* MgZn$_7$Se$_8$ (space group F-43m, cubic): r2SCAN electronic permittivity 6.11, ionic permittivity 3.04, refractive index 2.47, birefringence 0.000, reflectance below the gap 0.180, electronic polarisability 55.7 Å³ per formula unit
* Ni2GaSbO6 (space group R3): r2SCAN+U and HSE06 electronic permittivity 4.23, ionic permittivity 6.78, refractive index 2.06, birefringence 0.014, reflectance below the gap 0.120, electronic polarisability 12.8 Å³ per formula unit
* LaMo(PO4)2 (space group P-3m1): r2SCAN+U and HSE06 (remark: has imaginary modes) electronic permittivity 3.17, refractive index 1.78, birefringence 0.031, reflectance below the gap 0.079, electronic polarisability 16.2 Å³ per formula unit, highest polar longitudinal frequency 1176 cm-1
* SrCa$_8$Bi$_6$ (space group R-3, rhombohedral): HSE06 electronic permittivity 8.45, refractive index 2.91, birefringence 0.177, reflectance below the gap 0.238, electronic polarisability 91.8 Å³ per formula unit
* CsVO(PO4) (space group P212121): r2SCAN+U and HSE06 electronic permittivity 2.58, ionic permittivity 2.85, refractive index 1.61, birefringence 0.049, reflectance below the gap 0.054, electronic polarisability 11.4 Å³ per formula unit
* KBPO4F (space group Cc): HSE06 electronic permittivity 2.21, refractive index 1.49, birefringence 0.029, reflectance below the gap 0.038, electronic polarisability 7.06 Å³ per formula unit
* Fe$_5$O$_4$F$_8$ (space group Cmmm, orthorhombic): HSE06 electronic permittivity 4.01, refractive index 2.00, birefringence 0.470, reflectance below the gap 0.112, electronic polarisability 23.0 Å³ per formula unit
* Cs$_2$GeF$_6$ (space group Fm-3m, cubic): r2SCAN electronic permittivity 2.02, ionic permittivity 3.00, refractive index 1.42, birefringence 0.000, reflectance below the gap 0.030, electronic polarisability 10.9 Å³ per formula unit
* olivine-type NaHoGeO$_4$: r2SCAN electronic permittivity 3.08, ionic permittivity 5.24, refractive index 1.76, birefringence 0.043, reflectance below the gap 0.075, electronic polarisability 9.34 Å³ per formula unit
* Na$_3$OCl (space group Pm-3m, cubic): HSE06 electronic permittivity 2.56, refractive index 1.60, birefringence 0.000, reflectance below the gap 0.053, electronic polarisability 7.27 Å³ per formula unit
* Na$_4$SiO$_4$ (space group P-1, triclinic): r2SCAN electronic permittivity 2.39, ionic permittivity 3.83, refractive index 1.55, birefringence 0.008, reflectance below the gap 0.046, electronic polarisability 8.58 Å³ per formula unit [measured: refractive index 1.536 (at 589 nm)]
* Na$_2$Ga$_2$GeSe$_6$ (space group Fdd2, orthorhombic): r2SCAN and r2SCAN+rVV10 electronic permittivity 5.21, ionic permittivity 3.85, refractive index 2.28, birefringence 0.129, reflectance below the gap 0.153, electronic polarisability 40.9 Å³ per formula unit
* K$_2$(OH)Br (space group P2$_1$/m, monoclinic): HSE06 electronic permittivity 2.35, refractive index 1.53, birefringence 0.013, reflectance below the gap 0.044, electronic polarisability 8.50 Å³ per formula unit
* Ga$_2$GeSe$_4$ (space group Cccm, orthorhombic): HSE06 electronic permittivity 10.2, refractive index 3.20, birefringence 0.118, reflectance below the gap 0.275, electronic polarisability 30.5 Å³ per formula unit
* La3WN5 (space group I4/mcm): r2SCAN (remark: has imaginary modes) electronic permittivity 8.41, refractive index 2.90, birefringence 0.084, reflectance below the gap 0.237, electronic polarisability 24.2 Å³ per formula unit, highest polar longitudinal frequency 857 cm-1
* 1T-ZrS$_2$: HSE06 electronic permittivity 7.34, refractive index 2.71, birefringence 0.752, reflectance below the gap 0.212, electronic polarisability 11.1 Å³ per formula unit [measured: electronic permittivity 9.23 (in the basal plane, infrared reflectivity), refractive index 3.14 (in the basal plane)]